At the DFT-r2SCAN level, the Au3Cu2Ge(110) surface [P4/mmm, no. 123] (6.6 Å thick) shows an average DOS within approximately ±0.2 eV of the Fermi level of 0.408 states/eV per atom.
At the vdW-DF-cx level, Hf4Mn [I4/m, no. 87] shows an average DOS within approximately ±0.2 eV of the Fermi level of 0.961 states/eV per atom.